DFT results

cubic RuCsBr6 (F-43m)
functional: r2SCAN+rVV10
ΔE_hull: 53 meV/atom
cohesive energy E_c: 2.78 eV per atom
mass per unit volume: 4.20 g cm⁻³

monoclinic NpLaSr2O6 (P21/c)
functional: r2SCAN+U
ΔE_hull: 28 meV/atom
mass per unit volume: 6.61 g cm⁻³

orthorhombic PuNa3O4 (Cmmm)
functional: r2SCAN+U
ΔE_hull: 8 meV/atom
mass per unit volume: 5.86 g cm⁻³

BaBi2S4 (P-6)
functional: r2SCAN+rVV10
ΔE_hull: 0.0 meV/atom
cohesive energy E_c: 3.89 eV per atom
mass per unit volume: 6.02 g cm⁻³
spin-orbit-corrected formation energy per atom: -0.991 eV per atom